Crystal & Symmetry & System & Functional & Remark & Result \\
\hline
triclinic VS2IBr & P-1 & - & r2SCAN+D3(BJ) & - & volume 24.8 Å³ per atom \\
monoclinic Rb2PdHg2Cl8 & C2/m & strained +2.25% in shear between [010] and [001] & r²SCAN & - & energy relative to the unstrained cell 0.179 meV/atom; shear stress 0.091 GPa \\
tetragonal Cs2Rb2OBr2 & I4/mmm & - & PBEsol & doubtful & hole mass (harmonic mean over directions) 1.246 m_e \\
rhombohedral Ca2AuP & R3m & - & r²SCAN & - & density 4.741 g/cm³; mean distance to the nearest neighbour 2.913 Å; lattice constant a 4.211 Å; lattice constant c 21.08 Å; mean distance from the Ca site to its 6 nearest neighbours 3.010 Å \\
tetragonal Sr3CaBr8 & I4/mmm & - & PBEsol & - & formation energy -2.25 eV per atom \\
Si5GeSn4 & R3m & at 2 GPa & optB86b-vdW & - & density of states within about 0.2 eV of the Fermi level 0.027 states/eV per atom \\
cubic MgPdTe & F-43m & - & r²SCAN & - & density of states within about 0.2 eV of the Fermi level 0.047 states/eV per atom \\
tetragonal TaWN & P4/nmm & - & HSE06 & - & calculated band gap 0.00 eV \\
CdSbS2Br & C2/m & - & PBEsol & without LO-TO splitting & highest zone-center phonon frequency 309 cm⁻¹ \\
orthorhombic WZr3C4 & Amm2 & - & PBEsol & - & elastic Debye temperature 376.4 K \\
trigonal Ta2Sn2S7Se & P3m1 & uniaxial strain ε = +0.75% along [11-20] & HSE06+D3(BJ) & - & calculated band gap 0.00 eV \\
orthorhombic Ca2Pd2Si & Immm & - & PBEsol & - & transverse speed of sound in a polycrystal 2.594 km/s; elastic Debye temperature 316.4 K \\
tetragonal zircon BiVO4 & I41/amd & +1.5% uniaxial strain along [001] & PBEsol & - & energy relative to the unstrained cell 2.016 meV/atom; uniaxial stress, positive in tension 3.087 GPa \\
rhombohedral Ba3SiS4O & R3m & - & DD-r2SCANH & - & calculated band gap 4.78 eV \\
trigonal AlSiCN & P3m1 & biaxial ε∥ = -1.5%, (11-20) plane & PBEsol & without LO-TO splitting & highest zone-center phonon frequency 814 cm⁻¹ \\
cubic NbRhSi & F-43m & - & PBEsol & doubtful & mean electronic relative permittivity 23.09; mean lattice thermal conductivity at 300 K 43.85 W/(m K); mean lattice thermal conductivity at 300 K with a single isotope of each element 44.09 W/(m K); long-wavelength refractive index (mean over directions) 4.806 \\
rhombohedral AuAgF6 & R-3 & - & PBEsol & without LO-TO splitting & highest zone-center phonon frequency 565 cm⁻¹ \\
tetragonal MnGaSi & I4/mmm & biaxial ε∥ = -2%, (001) plane & HISS & - & density of states within about 0.2 eV of the Fermi level 0.172 states/eV per atom; energy relative to the unstrained cell 13.00 meV/atom; mean in-plane stress, positive in tension -8.283 GPa \\
orthorhombic Pb3CdSSe3 & Imm2 & under biaxial strain of +1% in the (001) plane, other dimensions fixed & HSE06 & - & calculated smallest direct gap 1.617 eV \\
rhombohedral CdHgSeTe & R3m & - & PET-OMAD-S (machine-learned potential) & - & formation energy -0.31 eV per atom \\
trigonal SrIrRhO6 & P312 & - & LDA & doubtful; without LO-TO splitting & highest zone-center phonon frequency 693 cm⁻¹ \\
orthorhombic In2SnTeO8 & Cmmm & at 6 GPa & PBEsol & - & volume 12.0 Å³ per atom \\
Sr4PbS5 & I4/m & - & LDA & - & volume 25.7 Å³ per atom \\
rhombohedral SnVS4 & R3m & - & r2SCAN+rVV10 & - & formation energy -0.61 eV per atom \\